When RuY3 (No. 62) is calculated with r2SCAN meta-GGA, the shear modulus G is 28 GPa and the Young's modulus is 73 GPa. We ran r2SCAN meta-GGA on AlGeMn6 (No. 12) and found that its shear modulus G is 58 GPa and its Young's modulus is 139 GPa.